Q: What does PBE give for Pb₃CdS₂Te₂ [No. 123] (remark: doubtful)?
A: The average DOS within approximately ±0.2 eV of the Fermi level is 0.124 states/eV per atom.

Task: estimate the PBEsol result for AlInN2 [P3m1] (on the lattice of AlGaN2).
Answer: lowest Γ-point phonon frequency excluding acoustic modes (imaginary reported as negative) 112.9 cm⁻¹, ⟨ε∞⟩ 5.579 and mean long-wavelength refractive index 2.362

Q: What does r2SCAN give for ordered W₀.₅Mo₀.₅O₃ [No. 35] (starting from Cmm2 polymorph 2)?
A: The calculated density is 5.541 g/cm3, the mean nearest-neighbour distance is 1.774 Å, the length of lattice vector a is 10.72 Å, the lattice parameter b is 10.74 Å, the unit-cell parameter c is 3.912 Å and the shortest W nearest-neighbor distance is 1.782 Å.

Q: What does PBEsol give for BaSrSnTiO6 [Pmmm] (+1.5% uniaxial strain along [001])?
A: The longest Sr–X distance (X = first-shell neighbor) is 2.888 Å and the mean transverse strain ε_trans is -0.358 %.